First-principles data

PdAuAg2 in Pmm2, -2% biaxial strain in the (001) plane | PBE (remark: doubtful: the k-mesh, or the interpolation on it, may be too coarse) | DOS within ~0.2 eV of E$_{F}$: 0.295 states/eV per atom | mean Fermi speed: 9.433 10⁵ m/s
Al$_{2}$Se$_{2}$Te in R3m, rhombohedral | optB88-vdW | ΔE$_{f}$: -0.69 eV per atom
Zr$_{3}$GeO$_{8}$ in Cmmm, orthorhombic | MACE-MPA-0+D3(BJ) (machine-learned potential) | lowest zone-center optical phonon frequency (negative if imaginary): 63.59 1/cm
Ta$_{10}$Ge$_{3}$Si$_{3}$ in Fmm2, orthorhombic, [100] axis strained uniaxially by -1% | PBE | volume: 16.3 Å³ per atom